According to r2SCAN, the (110) surface of Cr1 Cu1 Se4 Sn1 in Imma, no. 74 has a γ_surf of 0.46 J m-2. According to HSE06, Ba1 N2 Th1 in P63/mmc, no. 194 has a computed direct band gap of 1.48 eV. At the r2SCAN level, the (111) surface of B1 Co2 Fe1 in Pnma, no. 62 shows a γ_surf of 2.69 J m-2. According to LDA+U, Ge3 Ni2 O8 in Cmce, no. 64 has a turn angle per unit length of the magnetic spiral by the generalized Bloch theorem (GBT) of 206 ° per nm. According to r2SCAN, Ni2CoO4 spinel in Fd-3m, no. 227 has a density ρ of 5.95 g/cc, a signed distance to the hull of all other phases (positive above) of -27 meV per atom, a cohesion energy of 4.86 eV atom⁻¹ and a density of states at the Fermi energy of 0.27 per eV per atom. According to r²SCAN+rVV10, Co3 Ni1 in Pm-3m, no. 221 has a density ρ of 9.23 g/cc, a signed distance to the hull of all other phases (positive above) of 15 meV per atom, a cohesion energy of 4.98 eV atom⁻¹ and a density of states at the Fermi energy of 0.73 per eV per atom. According to r2SCAN, Sb5 Sc6 Se1 in C2/m, no. 12 has a computed energy band gap of 0.00 eV. According to r²SCAN+U, Cs2 F6 V1 in Cmcm, no. 63 has a G of 13 GPa and a Young's modulus of elasticity of 32 GPa.